DFT results

With PBEsol+DMFT, we obtain for PdNi2B (Cmcm) a theoretical band gap of 0.0 eV.
With MS-B86bl, we obtain for NbV2C (#63) a theoretical band gap of 0.0 eV.
With GW (G0W0@r2SCAN), we obtain for K2LaSbTe3S (#6) a theoretical band gap of 2.2 eV.
With HSE06, we obtain for Rb2Al2BiAsH2 (Pm) (-0.8% uniaxial strain along [010]) a theoretical band gap of 1.9 eV.
With DD-RSH-CAM, we obtain for B4P3As (#121) a theoretical band gap of 1.9 eV.
With PBEsol+D3, we obtain for RbPbBi (#186) a theoretical band gap of 0.2 eV.
Calculations on Mg2CoSn (P63/mmc) (+0.5% biaxial strain in the (0001) plane) with PBEsol yield a theoretical band gap of 0.0 eV.
With PBEsol, we obtain for PtNi7 (#187) (at the lattice parameters of CoNi7) a theoretical band gap of 0.0 eV.
Calculations on C20H10N2 (P-1) (at 2 GPa) with evGW0@r2SCAN yield a theoretical band gap of 2.2 eV.
Calculations on sudovikovite (platinum(IV) selenide) (biaxial ε_∥ = +1.5%, (0001) plane) with rev-vdW-DF2 yield a theoretical band gap of 0.0 eV. In experiments on PtSe2 (1T, P-3m1), the band gap is 0.62 eV (film, bilayer, scanning tunneling spectroscopy).
With evGW0@PBEsol, we obtain for InSeCl7 (#1) a theoretical band gap of 5.5 eV.
Calculations on anatase TiO2 (I41/amd) (-2% biaxial strain in the (001) plane) with WC yield a theoretical band gap of 2.3 eV. When unstrained TiO2 (anatase, I41/amd) is measured, the band gap is 3.23 eV.
Calculations on Mn2FeMoO6 (#146) with r²SCAN (remark: doubtful: the run may have ended in a false, metastable or unconverged electronic or spin state) yield a theoretical band gap of 0.2 eV.
Calculations on CdSe (P42/mnm) with mTASK yield a theoretical band gap of 2.4 eV. In the lab, CdSe (phase not stated) shows a band gap of 1.73 eV (bulk (large) crystals).
With TM, we obtain for TaNb2Si2 (#127) (biaxial ε_∥ = +1.6%, (110) plane) a theoretical band gap of 0.0 eV.
Calculations on CeIn2 (#65) with HSE06 yield a theoretical band gap of 0.0 eV.